crystal, system, method, "d_TS(C–H), reacting atoms [Å]", "d_TS(H–Ru), reacting atoms [Å]", "d_TS(C–Ru), reacting atoms [Å]"
bare Ru(0001), "reaction Hf(NMe2)4 → C8H23HfN4* + H* (by C-H scission; Hf(NMe2)4 = tetrakis(dimethylamido)hafnium) at a full inhibitor layer of N,N-dimethylaniline (bound by PhNMe2 → C8H10N* + ½ H2; 1.9 per nm²), less one molecule per cell,, 1.57 nm² cell", r2SCAN+rVV10, 1.49, 1.68, 2.30